Simulation summary

When ZrTa2N (P4/nmm) is calculated with HSE06, the electronic density of states near the Fermi level (within about 0.4 eV) is 0.447 states/eV per atom.